{"compound": "bare β-Si3N4(0001)", "system": "C atom (in C2H7Si; bonded to 3 H and Si; one of 2 alike) of reacted SiHMe3 (split into C2H7Si (on N and Si) and CH3 (on Si)), coverage 0.67 per nm²", "method": "r2SCAN on r2SCAN+rVV10 geometries", "remark": "the surface is metastable, as it has a lower form; other products may be lower", "Bader charge of C (ground state) [e]": -0.81, "Bader charge of C (with the core hole, counting its charge) [e]": -1.43, "adsorbate's gain of Bader electrons with the core hole (which overstates the charge transfer)": 0.17, "range of the initial-state C 1s shifts over the like atoms (highest less lowest) [eV]": 0.23}